Simulation summary

Task: estimate the r²SCAN+rVV10 result for triclinic C15H12F2O2 in #2.
Answer: number of electrons in occupied 2p states per F atom 5.3 and centre of gravity of the occupied F 2p states with respect to the top of the valence band -5.80 eV

Q: What does HSE give for LiCa2Si3 in Pnnm?
A: The calculated E_g is 0.00 eV.

Task: estimate the r²SCAN+rVV10 result for hexagonal indium monosulfide in #187.
Answer: m*_DOS (electrons) 0.18 m_e, effective density of states for electrons at T = 300 K 1.9e+18 cm^-3, energy separation to the next conduction band 0.79 eV, hole effective mass m_h* 0.42 m_e, m_h* (DOS) 0.86 m_e and effective density of states at the valence band edge at 300 K 2e+19 cm^-3

Task: estimate the r²SCAN result for monoclinic Hf4ON in #14.
Answer: rigidity modulus 117 GPa, E 291 GPa, Poisson's ratio ν 0.24, crystallographic density D_x 13.5 g/cm³, incompressibility K 187 GPa and universal anisotropy index (5G_V/G_R + K_V/K_R − 6) 0.12

Task: estimate the r²SCAN result for monoclinic VAgGa in #11.
Answer: V–Ga nearest-neighbor distance 2.54 Å and Ag–Ga nearest-neighbor distance 2.72 Å

Task: estimate the r²SCAN result for monoclinic Ca2MnGe2 in #12.
Answer: average volume per atom 22.5 Å³ per atom

Task: estimate the r²SCAN result for hexagonal gadolinium disilicide.
Answer: net spin moment 0.00 μ_B/atom

Q: What does r²SCAN give for triclinic ScMn11B in #1?
A: The worst-axis resistivity scaling figure of merit ρ_0 × λ is 68.2 ×10⁻¹⁶ Ω m².

Q: What does HSE give for Pb6(Te2O6)(TeO3)2Br4 in C2/m?
A: The calculated E_g is 3.60 eV.

Q: What does r²SCAN+rVV10 give for Rb2MgPu2Se6 in C2/m?
A: The abs(m_spin) on Pu (SOC) is 3.97 μ_B and the net spin magnetisation including spin-orbit coupling is 7.75 μB per formula unit.

Task: estimate the r²SCAN result for cubic HfIrPtZn in #216.
Answer: reflectance at 450 nm 36 %, reflectance at 550 nm 39 %, reflectance at 633 nm 54 % and reflectance at 650 nm 55 %

Task: estimate the r²SCAN+U result for InCrVF6 in P312.
Answer: rigidity modulus 13.1 GPa, E 35.5 GPa, Poisson's ratio ν 0.35, crystallographic density D_x 3.74 g/cm³, incompressibility K 36.8 GPa and universal anisotropy index (5G_V/G_R + K_V/K_R − 6) 0.87

Q: What does r²SCAN+rVV10 give for trigonal EuMg5Sb4 in #164?
A: The magnetic polarization J is 0.30 T and the degree of spin polarisation at the Fermi energy is 88 %.

Q: What does r²SCAN+U give for ZnMn(CO3)2 in R-3?
A: The bulk modulus is 123 GPa.

Task: estimate the r²SCAN result for Hf2RhAu3 in P4mm.
Answer: density of states at the Fermi level with spin-orbit coupling 0.43 per eV per atom

Task: estimate the r²SCAN result for orthorhombic NbMn2B4 in #71.
Answer: slope of ln(magnetic moment) vs. ln(volume) 1.34 and incompressibility K 253 GPa

Task: estimate the r²SCAN result for tetragonal Ti2PtGa in #123.
Answer: avg. Bader vol. (Ti) 10.8 Å³, avg. Bader vol. (Pt) 23.4 Å³ and avg. Bader vol. (Ga) 18.3 Å³

Q: What does r²SCAN give for orthorhombic Er3Pt in #62?
A: The crystallographic density D_x is 11 g/cm³.

Task: estimate the r²SCAN result for Sc3Zr8 in C2/m.
Answer: unscreened Drude plasma frequency ħω_p 3.07 eV, minimum Drude plasma frequency over polarization directions 2.94 eV, lowest volume plasmon energy E_p 7.48 eV, Q_LSP (−ε′/ε″) at 633 nm 0.36, solar energy absorption of an opaque layer 37 % and visible light transmission (VLT) through a 10 nm film 28 %

Q: What does r²SCAN+rVV10 give for triclinic C12H22N6O10 in #2?
A: The average volume per atom is 8.6 Å³ per atom.

Task: estimate the r²SCAN result for rhombohedral Ca2Zn15Al2 in #166.
Answer: avg. Bader vol. (Ca) 13.9 Å³, avg. Bader vol. (Zn) 16.3 Å³ and avg. Bader vol. (Al) 15.1 Å³

Q: What does r²SCAN give for shandite Co3Sn2S2?
A: The N_3d(E_F) of Co in states/(eV·Co atom) is 0.39, the N_5s(E_F) of Sn in states/(eV·Sn atom) is 0.068, the N_5p(E_F) of Sn in states/(eV·Sn atom) is 0.064 and the N_3p(E_F) of S in states/(eV·S atom) is 0.13.

Task: estimate the r²SCAN+U result for BaScPuO6 in P-31c.
Answer: net spin moment 0.11 μ_B/atom

Q: What does r²SCAN+rVV10 give for C3H5ClN2O in P21/c?
A: The energy above hull (E_hull) is 346 meV per atom, the cohesion energy is 4.29 eV atom⁻¹ and the crystallographic density D_x is 1.65 g/cm³.